Calculations on tris(acetylacetonato)ruthenium adsorbed on Ru (0001), bare (1.57 nm² supercell) with r²SCAN+rVV10 (remark: crowded by its periodic images; the adsorbed molecule has a nearly broken bond) yield a smallest adsorbate–substrate Ru–Ru separation of 2.56 Å, a shortest adsorbate–surface O–Ru distance (O of the adsorbate, Ru of the surface) of 2.08 Å, a shortest adsorbate–surface C–Ru distance (C of the adsorbate, Ru of the surface) of 2.20 Å, a largest relative Ru–O bond length change (elongation) in the adsorbed molecule of 118 % and a net Bader charge on the adsorbed molecule of -1.38 e.